[rev-vdW-DF2 on r2SCAN+rVV10 geometries] amorphous Ta₃N₅ network, reaction Ta-N + H2O → Ta-OH + H-N of one molecule with one Ta-N bond, attack on Ta bonded to 7 N, cleaving one typical 2.17 Å bond to N that links 3 Ta, at 98° and 100° to that bond (remark: the same calculation in r2SCAN+rVV10 missed its lab check on reaction energies; a learned potential made the glass; other bonds change too; the search is unsure in glasses with a metal; the molecule falls apart with no barrier; the attacked bond doesn't fully break): reaction energy (from the free gas and the empty glass, negative if favourable) = -1.02 eV